Relaxed structures from a DFT study of W at the coincidence interface of Rh(111) with N-terminated WC-type TaN(0001)

They can include metastable forms and reference structures, such as a clean host or a free molecule. Learned potentials proposed many of the starting structures, and made any amorphous part.

A periodic cell (N52Rh95Ta39W), relaxed in r2SCAN with the first 42 atoms held:
187
Lattice="10.7495 0 0 -5.3747 9.3093 0 -5.3747 3.1031 22.7178" pbc="T T T"
Ta 5.364 3.093 19.242
Ta -2.479 3.802 19.221
Ta 3.282 5.258 19.212
Ta -4.564 5.951 19.209
Ta -1.654 6.655 19.212
Ta 1.223 7.398 19.221
Ta -6.622 8.13 19.209
Ta -3.706 8.823 19.209
Ta -0.821 9.541 19.242
Ta -8.687 10.27 19.242
Ta -5.771 10.991 19.212
Ta -2.888 11.704 19.221
Ta 0.41 4.532 19.253
N -2.947 5.473 20.343
N 2.905 6.968 20.343
N -4.964 7.635 20.312
N -4.101 10.463 20.343
N -0.821 3.292 20.441
N 2.099 4.085 20.441
N -5.826 4.811 20.35
N -0.047 6.218 20.441
N -2.087 8.3 20.35
N 0.832 9.041 20.45
N -6.979 9.793 20.35
N -1.27 11.221 20.45
N -9.081 11.952 20.45
Rh 0.444 7.637 22.11
Rh -7.671 12.317 22.11
Rh -2.291 12.259 22.11
Rh 1.814 5.198 22.228
Rh -6.22 5.251 22.236
Rh -3.533 5.37 22.234
Rh -0.868 5.414 22.228
Rh -7.641 7.527 22.234
Rh -2.272 7.739 22.236
Rh -9.038 9.901 22.182
Rh -6.401 9.914 22.236
Rh -3.719 10.006 22.234
Rh -0.965 10.03 22.182
Rh -10.265 12.283 22.182
Rh -5.089 12.293 22.228
Rh -4.964 7.635 22.28
Rh 8.489 1.444 1.685
Rh 0.442 1.459 1.688
Rh 3.116 1.475 1.675
Rh 5.783 1.456 1.693
Rh -0.925 3.769 1.703
Rh 1.758 3.802 1.704
Rh 4.442 3.809 1.683
Rh 7.126 3.759 1.674
Rh -2.301 6.084 1.689
Rh 0.389 6.105 1.702
Rh 3.078 6.14 1.689
Rh 5.766 6.104 1.657
Rh -3.609 8.436 1.668
Rh -0.959 8.428 1.682
Rh 1.728 8.448 1.671
Rh 4.436 8.46 1.654
Rh -0.943 0.699 3.86
Rh 1.751 0.707 3.869
Rh 4.438 0.707 3.864
Rh 7.119 0.701 3.864
Rh -2.29 3.026 3.876
Rh 0.405 3.03 3.884
Rh 3.102 3.031 3.875
Rh 5.784 3.028 3.867
Rh -3.634 5.359 3.868
Rh -0.947 5.358 3.88
Rh 1.754 5.363 3.89
Rh 4.443 5.356 3.866
Rh -4.974 7.688 3.859
Rh -2.284 7.69 3.862
Rh 0.407 7.69 3.87
Rh 3.096 7.689 3.866
Rh -3.636 6.925 6.047
Rh -0.947 6.929 6.043
Rh 4.432 6.939 6.041
Rh -0.939 2.28 6.064
Rh 1.755 2.277 6.056
Rh 4.431 2.273 6.086
Rh 7.117 2.277 6.09
Rh -2.291 4.596 6.07
Rh 0.405 4.605 6.076
Rh 3.083 4.606 6.078
Rh 5.767 4.596 6.071
Rh 1.745 6.933 6.071
Rh -4.966 9.268 6.052
Rh -2.277 9.257 6.064
Rh 0.404 9.26 6.078
Rh 3.09 9.266 6.068
Rh 0.372 1.533 8.24
Rh -0.981 3.876 8.247
Rh -2.276 6.212 8.235
Rh 5.779 6.167 8.231
Rh -3.637 8.509 8.226
Rh 1.771 8.519 8.239
Rh 4.435 8.497 8.237
Rh 3.066 1.524 8.28
Rh 5.772 1.517 8.271
Rh 8.45 1.529 8.278
Rh 4.433 3.81 8.261
Rh 1.72 3.871 8.318
Rh 7.115 3.86 8.284
Rh 3.089 6.126 8.294
Rh 0.448 6.198 8.264
Rh -0.928 8.526 8.253
Rh 0.279 3.155 10.407
Rh 4.48 5.313 10.395
Rh -3.573 5.469 10.446
Rh -0.876 5.547 10.368
Rh -4.969 7.722 10.371
Rh 3.156 7.671 10.373
Rh -2.277 7.808 10.395
Rh 0.486 7.79 10.433
Rh -3.711 10.083 10.403
Rh 2.954 3.086 10.47
Rh 5.803 3.067 10.485
Rh -2.297 3.156 10.539
Rh -6.355 10.049 10.45
Rh 1.747 10.049 10.49
Rh -0.996 10.118 10.505
W 1.778 5.481 10.792
N 4.124 1.87 12.229
N 7.032 2.591 12.181
N -0.82 3.245 12.228
N 2.115 4.063 12.23
N 0.044 6.064 12.187
N 2.819 6.815 12.223
N 0.816 9.024 12.185
N 4.935 4.779 12.29
N -2.917 5.452 12.304
N -4.974 7.607 12.33
N -2.095 8.252 12.308
N -6.995 9.722 12.286
N -4.082 10.435 12.315
Ta 5.371 3.065 13.411
Ta -2.473 3.76 13.423
Ta -4.561 5.919 13.429
Ta -1.618 6.602 13.432
Ta 1.219 7.363 13.439
Ta -6.655 8.067 13.437
Ta -3.713 8.785 13.447
Ta -0.825 9.495 13.408
Ta 2.062 10.22 13.408
Ta -5.77 10.939 13.427
Ta 2.5 2.358 13.454
Ta 0.417 4.461 13.462
Ta 3.305 5.215 13.492
N -3.723 2.587 14.898
N -0.825 3.299 14.922
N 2.069 4.025 14.938
N 4.961 4.74 14.931
N -2.89 5.444 14.92
N -0.003 6.161 14.919
N 2.872 6.903 14.926
N -4.972 7.61 14.927
N -2.059 8.314 14.922
N 0.819 9.041 14.903
N -7.037 9.754 14.915
N -4.118 10.476 14.932
N -1.234 11.19 14.91
Ta 2.486 2.363 16.334
Ta 5.376 3.076 16.328
Ta -2.482 3.787 16.326
Ta 0.411 4.507 16.342
Ta 3.302 5.23 16.339
Ta -4.55 5.938 16.323
Ta -1.655 6.651 16.324
Ta 1.231 7.378 16.328
Ta -6.623 8.096 16.322
Ta -3.717 8.806 16.325
Ta -0.827 9.523 16.326
Ta 2.062 10.24 16.324
Ta -5.786 10.954 16.326
N -0.822 3.321 17.742
N 2.061 4.049 17.748
N 4.957 4.75 17.73
N -2.898 5.452 17.72
N -0.008 6.182 17.743
N 2.875 6.92 17.723
N -4.964 7.62 17.713
N -2.059 8.334 17.727
N 0.818 9.058 17.75
N -7.035 9.778 17.726
N -4.119 10.491 17.723
N -3.722 2.601 17.75
N -1.234 11.206 17.752

A periodic cell (N52Rh95Ta39W), relaxed in r2SCAN with the first 42 atoms held:
187
Lattice="10.7495 0 0 -5.3747 9.3093 0 -5.3747 3.1031 22.7178" pbc="T T T"
Ta 5.364 3.093 19.242
Ta -2.479 3.802 19.221
Ta 3.282 5.258 19.212
Ta -4.564 5.951 19.209
Ta -1.654 6.655 19.212
Ta 1.223 7.398 19.221
Ta -6.622 8.13 19.209
Ta -3.706 8.823 19.209
Ta -0.821 9.541 19.242
Ta -8.687 10.27 19.242
Ta -5.771 10.991 19.212
Ta -2.888 11.704 19.221
Ta 0.41 4.532 19.253
N -2.947 5.473 20.343
N 2.905 6.968 20.343
N -4.964 7.635 20.312
N -4.101 10.463 20.343
N -0.821 3.292 20.441
N 2.099 4.085 20.441
N -5.826 4.811 20.35
N -0.047 6.218 20.441
N -2.087 8.3 20.35
N 0.832 9.041 20.45
N -6.979 9.793 20.35
N -1.27 11.221 20.45
N -9.081 11.952 20.45
Rh 0.444 7.637 22.11
Rh -7.671 12.317 22.11
Rh -2.291 12.259 22.11
Rh 1.814 5.198 22.228
Rh -6.22 5.251 22.236
Rh -3.533 5.37 22.234
Rh -0.868 5.414 22.228
Rh -7.641 7.527 22.234
Rh -2.272 7.739 22.236
Rh -9.038 9.901 22.182
Rh -6.401 9.914 22.236
Rh -3.719 10.006 22.234
Rh -0.965 10.03 22.182
Rh -10.265 12.283 22.182
Rh -5.089 12.293 22.228
Rh -4.964 7.635 22.28
Rh 0.445 1.423 1.692
Rh 3.119 1.44 1.671
Rh 5.785 1.428 1.698
Rh 8.491 1.412 1.683
Rh -0.921 3.742 1.702
Rh 7.128 3.73 1.672
Rh 1.758 3.773 1.701
Rh 4.444 3.78 1.683
Rh -2.299 6.054 1.691
Rh 0.392 6.077 1.701
Rh 3.083 6.115 1.692
Rh 5.769 6.072 1.656
Rh -3.604 8.401 1.656
Rh -0.957 8.4 1.683
Rh 1.732 8.421 1.672
Rh 4.439 8.428 1.657
Rh -0.941 0.648 3.867
Rh 1.758 0.649 3.874
Rh 4.445 0.658 3.871
Rh 7.121 0.652 3.871
Rh -2.275 2.98 3.853
Rh 0.412 2.974 3.883
Rh 3.095 2.981 3.853
Rh 5.788 2.973 3.871
Rh -3.626 5.304 3.875
Rh -0.94 5.307 3.883
Rh 1.757 5.311 3.883
Rh 4.448 5.301 3.867
Rh -4.964 7.634 3.857
Rh -2.276 7.642 3.868
Rh 0.409 7.631 3.853
Rh 3.098 7.639 3.874
Rh -0.939 2.207 6.066
Rh 1.766 2.205 6.071
Rh 4.452 2.193 6.103
Rh 7.113 2.199 6.104
Rh -2.285 4.518 6.071
Rh 0.409 4.53 6.069
Rh 3.095 4.525 6.065
Rh 5.774 4.523 6.067
Rh -3.621 6.846 6.056
Rh -0.929 6.859 6.066
Rh 1.745 6.869 6.069
Rh 4.43 6.864 6.056
Rh -4.955 9.193 6.055
Rh -2.267 9.18 6.067
Rh 0.412 9.201 6.103
Rh 3.095 9.198 6.067
Rh 0.378 1.418 8.242
Rh -2.27 6.114 8.242
Rh 3.12 6.061 8.242
Rh 5.786 6.077 8.235
Rh -3.619 8.414 8.234
Rh 4.435 8.41 8.234
Rh 3.108 1.411 8.282
W 5.784 1.428 8.328
Rh 8.419 1.442 8.283
Rh 1.75 3.711 8.253
Rh 4.452 3.702 8.283
Rh -0.972 3.779 8.253
Rh 7.106 3.755 8.282
Rh 0.449 6.102 8.253
Rh -0.895 8.448 8.284
Rh 1.763 8.428 8.281
Rh 0.287 2.977 10.398
Rh 1.815 5.201 10.396
Rh 4.496 5.256 10.418
Rh -3.574 5.39 10.43
Rh -0.876 5.413 10.398
Rh -4.966 7.634 10.374
Rh 3.146 7.55 10.431
Rh -2.264 7.708 10.418
Rh -6.381 9.936 10.418
Rh -3.719 9.96 10.43
Rh 5.821 2.988 10.476
Rh 1.743 9.924 10.477
Rh -0.961 9.987 10.476
Rh 3.006 2.915 10.563
Rh -2.289 3.089 10.563
Rh 0.51 7.584 10.561
N 4.126 1.918 12.199
N 7.038 2.619 12.2
N -0.829 3.276 12.217
N 2.117 4.087 12.217
N -0.058 6.231 12.217
N 0.814 9.057 12.199
N 4.933 4.811 12.303
N -2.949 5.478 12.313
N 2.909 6.966 12.314
N -4.965 7.635 12.345
N -2.095 8.308 12.303
N -6.983 9.784 12.303
N -4.105 10.459 12.314
Ta 2.492 2.397 13.432
Ta 5.368 3.096 13.42
Ta -2.48 3.796 13.432
Ta 0.41 4.532 13.39
Ta 3.28 5.259 13.443
Ta -4.565 5.947 13.449
Ta -1.654 6.653 13.443
Ta 1.218 7.402 13.432
Ta -6.626 8.133 13.449
Ta -3.703 8.825 13.449
Ta -0.826 9.543 13.42
Ta 2.063 10.265 13.42
Ta -5.769 10.992 13.443
N -3.723 2.614 14.906
N -0.82 3.338 14.912
N 2.059 4.063 14.912
N 4.953 4.762 14.93
N -2.898 5.465 14.933
N -0.009 6.194 14.912
N 2.872 6.93 14.933
N -4.965 7.635 14.941
N -2.06 8.351 14.93
N 0.816 9.07 14.906
N -7.037 9.792 14.93
N -4.119 10.51 14.933
N -1.237 11.22 14.906
Ta 2.482 2.389 16.328
Ta 5.372 3.098 16.329
Ta -2.482 3.809 16.328
Ta 0.41 4.532 16.325
Ta 3.297 5.251 16.328
Ta -4.553 5.957 16.329
Ta -1.656 6.672 16.328
Ta 1.23 7.398 16.328
Ta -6.623 8.118 16.329
Ta -3.717 8.83 16.329
Ta -0.829 9.546 16.329
Ta 2.062 10.261 16.329
Ta -5.785 10.981 16.328
N -0.819 3.338 17.741
N 2.059 4.064 17.741
N 4.951 4.763 17.729
N -2.9 5.466 17.723
N -0.008 6.193 17.741
N 2.874 6.931 17.723
N -4.964 7.635 17.716
N -2.06 8.348 17.729
N -7.034 9.793 17.729
N -4.118 10.508 17.723
N -3.724 2.615 17.752
N 0.817 9.07 17.752
N -1.237 11.22 17.752

A periodic cell (N52Rh95Ta39W), relaxed in r2SCAN with the first 42 atoms held:
187
Lattice="10.7495 0 0 -5.3747 9.3093 0 -5.3747 3.1031 22.7178" pbc="T T T"
Ta 5.364 3.093 19.242
Ta -2.479 3.802 19.221
Ta 3.282 5.258 19.212
Ta -4.564 5.951 19.209
Ta -1.654 6.655 19.212
Ta 1.223 7.398 19.221
Ta -6.622 8.13 19.209
Ta -3.706 8.823 19.209
Ta -0.821 9.541 19.242
Ta -8.687 10.27 19.242
Ta -5.771 10.991 19.212
Ta -2.888 11.704 19.221
Ta 0.41 4.532 19.253
N -2.947 5.473 20.343
N 2.905 6.968 20.343
N -4.964 7.635 20.312
N -4.101 10.463 20.343
N -0.821 3.292 20.441
N 2.099 4.085 20.441
N -5.826 4.811 20.35
N -0.047 6.218 20.441
N -2.087 8.3 20.35
N 0.832 9.041 20.45
N -6.979 9.793 20.35
N -1.27 11.221 20.45
N -9.081 11.952 20.45
Rh 0.444 7.637 22.11
Rh -7.671 12.317 22.11
Rh -2.291 12.259 22.11
Rh 1.814 5.198 22.228
Rh -6.22 5.251 22.236
Rh -3.533 5.37 22.234
Rh -0.868 5.414 22.228
Rh -7.641 7.527 22.234
Rh -2.272 7.739 22.236
Rh -9.038 9.901 22.182
Rh -6.401 9.914 22.236
Rh -3.719 10.006 22.234
Rh -0.965 10.03 22.182
Rh -10.265 12.283 22.182
Rh -5.089 12.293 22.228
Rh -4.964 7.635 22.28
Rh 0.44 1.423 1.696
Rh 3.114 1.442 1.671
Rh 5.781 1.426 1.692
Rh 8.486 1.413 1.684
Rh -0.927 3.74 1.703
Rh 7.126 3.728 1.675
Rh 1.755 3.772 1.702
Rh 4.438 3.777 1.685
Rh -2.301 6.051 1.688
Rh 0.387 6.076 1.702
Rh 3.077 6.11 1.688
Rh 5.765 6.069 1.654
Rh -3.608 8.4 1.652
Rh -0.959 8.397 1.684
Rh 1.725 8.417 1.674
Rh 4.433 8.426 1.652
Rh -0.944 0.642 3.857
Rh 1.746 0.644 3.863
Rh 7.114 0.647 3.866
Rh 4.434 0.654 3.866
Rh -2.292 2.971 3.877
Rh 0.404 2.971 3.881
Rh 3.098 2.972 3.875
Rh 5.78 2.973 3.867
Rh -3.636 5.305 3.87
Rh -0.951 5.307 3.881
Rh 1.752 5.309 3.878
Rh 4.443 5.302 3.863
Rh -4.971 7.631 3.852
Rh -2.289 7.638 3.86
Rh 0.401 7.64 3.877
Rh 3.096 7.635 3.865
Rh 0.4 4.516 6.042
Rh -2.292 9.181 6.048
Rh 3.096 9.197 6.048
Rh -0.944 2.2 6.065
Rh 1.754 2.195 6.07
Rh 4.43 2.19 6.091
Rh 7.114 2.196 6.09
Rh -2.292 4.516 6.068
Rh 3.081 4.524 6.057
Rh 5.763 4.519 6.072
Rh -3.634 6.847 6.052
Rh -0.942 6.856 6.062
Rh 1.74 6.865 6.06
Rh 4.422 6.864 6.05
Rh -4.97 9.184 6.055
Rh 0.4 9.182 6.092
Rh 0.359 1.415 8.248
Rh 1.732 3.707 8.249
Rh -0.981 3.773 8.248
Rh 3.113 6.044 8.229
Rh -2.289 6.109 8.226
Rh 0.442 6.09 8.242
Rh 5.774 6.084 8.241
Rh -3.629 8.412 8.237
Rh 4.417 8.402 8.24
Rh 3.074 1.401 8.284
Rh 5.768 1.43 8.255
Rh 8.427 1.428 8.277
Rh 4.424 3.716 8.28
Rh 7.106 3.766 8.283
Rh -0.892 8.403 8.318
Rh 1.743 8.378 8.3
Rh -0.886 5.411 10.343
Rh 0.266 2.99 10.407
Rh 1.783 5.23 10.371
Rh 4.466 5.254 10.427
Rh -3.586 5.378 10.43
Rh 3.084 7.532 10.422
Rh -4.983 7.632 10.391
Rh -2.263 7.693 10.434
Rh -6.393 9.936 10.424
Rh -3.728 9.963 10.43
Rh 5.799 2.979 10.48
Rh 1.725 9.901 10.452
Rh -0.954 9.966 10.484
Rh 2.991 2.919 10.567
Rh -2.322 3.064 10.56
W 0.427 7.652 10.575
N 4.122 1.915 12.193
N 7.051 2.61 12.185
N -0.815 3.294 12.212
N 2.116 4.094 12.21
N 0.019 6.307 12.184
N 0.826 8.985 12.183
N 4.947 4.809 12.295
N -2.939 5.489 12.306
N 2.901 6.968 12.331
N -4.96 7.638 12.349
N -2.099 8.316 12.308
N -6.982 9.781 12.304
N -4.108 10.457 12.313
Ta 2.488 2.403 13.425
Ta 5.377 3.088 13.409
Ta -2.47 3.802 13.422
Ta 0.415 4.543 13.396
Ta 3.294 5.257 13.439
Ta -4.557 5.949 13.449
Ta -1.644 6.657 13.439
Ta -0.827 9.548 13.424
Ta 2.056 10.257 13.423
Ta -5.77 10.999 13.437
Ta 1.244 7.397 13.488
Ta -6.621 8.132 13.451
Ta -3.701 8.827 13.457
N -3.719 2.613 14.9
N -0.817 3.343 14.908
N 2.061 4.063 14.908
N 4.959 4.76 14.925
N -2.891 5.47 14.928
N -0.006 6.192 14.915
N 2.882 6.93 14.946
N -4.962 7.636 14.943
N -2.057 8.352 14.926
N 0.819 9.079 14.915
N -7.036 9.797 14.926
N -4.117 10.513 14.933
N -1.234 11.22 14.901
Ta 2.484 2.389 16.326
Ta 5.375 3.098 16.326
Ta -2.48 3.811 16.324
Ta 0.413 4.531 16.325
Ta 3.302 5.25 16.328
Ta -4.55 5.958 16.327
Ta -1.654 6.673 16.327
Ta 1.233 7.399 16.34
Ta -6.619 8.12 16.331
Ta -3.715 8.831 16.33
Ta -0.826 9.548 16.331
Ta 2.065 10.265 16.33
Ta -5.783 10.983 16.326
N -0.818 3.339 17.739
N 2.061 4.064 17.74
N 4.954 4.763 17.728
N -2.897 5.466 17.721
N -0.008 6.192 17.743
N 2.879 6.931 17.725
N -4.962 7.635 17.716
N -2.058 8.348 17.729
N -7.032 9.795 17.729
N -4.117 10.509 17.722
N -3.722 2.616 17.751
N 0.818 9.073 17.754
N -1.236 11.221 17.751

A periodic cell (N52Rh95Ta39W), relaxed in r2SCAN with the first 42 atoms held:
187
Lattice="10.7495 0 0 -5.3747 9.3093 0 -5.3747 3.1031 22.7178" pbc="T T T"
Ta 5.364 3.093 19.242
Ta -2.479 3.802 19.221
Ta 3.282 5.258 19.212
Ta -4.564 5.951 19.209
Ta -1.654 6.655 19.212
Ta 1.223 7.398 19.221
Ta -6.622 8.13 19.209
Ta -3.706 8.823 19.209
Ta -0.821 9.541 19.242
Ta -8.687 10.27 19.242
Ta -5.771 10.991 19.212
Ta -2.888 11.704 19.221
Ta 0.41 4.532 19.253
N -2.947 5.473 20.343
N 2.905 6.968 20.343
N -4.964 7.635 20.312
N -4.101 10.463 20.343
N -0.821 3.292 20.441
N 2.099 4.085 20.441
N -5.826 4.811 20.35
N -0.047 6.218 20.441
N -2.087 8.3 20.35
N 0.832 9.041 20.45
N -6.979 9.793 20.35
N -1.27 11.221 20.45
N -9.081 11.952 20.45
Rh 0.444 7.637 22.11
Rh -7.671 12.317 22.11
Rh -2.291 12.259 22.11
Rh 1.814 5.198 22.228
Rh -6.22 5.251 22.236
Rh -3.533 5.37 22.234
Rh -0.868 5.414 22.228
Rh -7.641 7.527 22.234
Rh -2.272 7.739 22.236
Rh -9.038 9.901 22.182
Rh -6.401 9.914 22.236
Rh -3.719 10.006 22.234
Rh -0.965 10.03 22.182
Rh -10.265 12.283 22.182
Rh -5.089 12.293 22.228
Rh -4.964 7.635 22.28
Rh 0.452 1.404 1.687
Rh 3.126 1.421 1.671
Rh 5.791 1.408 1.692
Rh 8.499 1.392 1.68
Rh -0.913 3.718 1.71
Rh 7.14 3.708 1.675
Rh 1.766 3.752 1.702
Rh 4.45 3.76 1.684
Rh -2.286 6.03 1.689
Rh 5.778 6.049 1.656
Rh 0.4 6.059 1.705
Rh 3.089 6.092 1.691
Rh -3.595 8.38 1.655
Rh -0.947 8.379 1.685
Rh 1.738 8.399 1.674
Rh 4.447 8.406 1.657
Rh -0.923 0.607 3.861
Rh 1.77 0.607 3.868
Rh 4.454 0.621 3.869
Rh 7.137 0.613 3.86
Rh -2.268 2.934 3.873
Rh 0.429 2.934 3.883
Rh 3.119 2.939 3.871
Rh 5.799 2.939 3.866
Rh -3.613 5.269 3.872
Rh -0.927 5.27 3.885
Rh 1.773 5.274 3.886
Rh 4.462 5.268 3.865
Rh -4.95 7.596 3.856
Rh -2.266 7.604 3.858
Rh 0.425 7.606 3.874
Rh 3.116 7.601 3.871
Rh -3.599 6.793 6.049
Rh -0.913 6.791 6.046
Rh 4.455 6.812 6.048
Rh 4.458 2.14 6.095
Rh -0.915 2.152 6.066
Rh 1.772 2.152 6.057
Rh 7.148 2.156 6.07
Rh -2.263 4.465 6.074
Rh 0.43 4.472 6.071
Rh 3.11 4.471 6.067
Rh 5.792 4.466 6.069
Rh 1.766 6.815 6.067
Rh -4.935 9.137 6.052
Rh -2.248 9.131 6.071
Rh 0.429 9.139 6.085
Rh 3.113 9.151 6.064
Rh -2.237 6.045 8.243
Rh 3.141 5.988 8.243
Rh 5.811 6.016 8.232
Rh -3.607 8.344 8.225
Rh 4.455 8.347 8.232
Rh 0.404 1.345 8.254
Rh 3.134 1.313 8.308
Rh 5.773 1.342 8.306
Rh 8.452 1.378 8.274
Rh 1.787 3.628 8.274
Rh -0.931 3.702 8.261
Rh 4.468 3.659 8.264
Rh 7.135 3.704 8.279
Rh 0.486 6.012 8.253
Rh -0.883 8.348 8.259
Rh 1.789 8.335 8.255
Rh 0.329 2.875 10.424
Rh 1.866 5.097 10.436
Rh 4.527 5.194 10.409
Rh -3.551 5.317 10.427
Rh -0.833 5.301 10.394
Rh 3.147 7.486 10.416
Rh -4.956 7.565 10.372
Rh -2.215 7.61 10.361
Rh -6.369 9.869 10.419
Rh 1.74 9.867 10.423
Rh 3.122 2.78 10.475
Rh 5.829 2.884 10.505
Rh -2.274 3.02 10.54
Rh 0.503 7.515 10.521
Rh -3.649 9.863 10.468
W -0.888 9.816 10.665
N 0.699 9.15 12.15
N 4.117 1.882 12.209
N 7.015 2.65 12.204
N -0.843 3.316 12.214
N 2.079 4.129 12.245
N -0.064 6.283 12.192
N -2.009 8.459 12.23
N 4.932 4.845 12.31
N -2.946 5.501 12.304
N 2.887 6.987 12.31
N -4.978 7.666 12.336
N -7.001 9.811 12.294
N -4.093 10.514 12.289
Ta 2.476 2.439 13.445
Ta 5.357 3.131 13.431
Ta -2.49 3.823 13.426
Ta 0.387 4.576 13.392
Ta 3.272 5.282 13.438
Ta -4.554 5.988 13.447
Ta -1.675 6.713 13.418
Ta 1.207 7.445 13.423
Ta -6.641 8.165 13.442
Ta -3.709 8.853 13.431
Ta 2.049 10.291 13.417
Ta -5.772 11.019 13.432
Ta -0.838 9.589 13.51
N -3.732 2.638 14.902
N -0.83 3.362 14.908
N 2.049 4.091 14.918
N 4.95 4.783 14.929
N -2.904 5.494 14.927
N -0.019 6.226 14.894
N 2.863 6.952 14.927
N -4.966 7.662 14.935
N -2.073 8.372 14.927
N 0.817 9.093 14.916
N -7.041 9.812 14.924
N -4.129 10.532 14.92
N -1.248 11.254 14.928
Ta 2.474 2.408 16.332
Ta 5.367 3.117 16.335
Ta -2.486 3.828 16.324
Ta 0.403 4.551 16.323
Ta 3.292 5.27 16.327
Ta -4.557 5.976 16.326
Ta -1.663 6.69 16.321
Ta 1.226 7.415 16.326
Ta -6.627 8.134 16.325
Ta -3.724 8.847 16.325
Ta 2.059 10.279 16.329
Ta -5.791 10.998 16.323
Ta -0.833 9.564 16.351
N -0.823 3.349 17.739
N 2.054 4.077 17.74
N 4.948 4.776 17.729
N -2.902 5.478 17.719
N -0.013 6.206 17.738
N 2.871 6.943 17.721
N -4.967 7.647 17.713
N -2.066 8.356 17.73
N -7.037 9.803 17.727
N -4.122 10.518 17.722
N -3.726 2.625 17.752
N 0.818 9.08 17.755
N -1.241 11.234 17.757
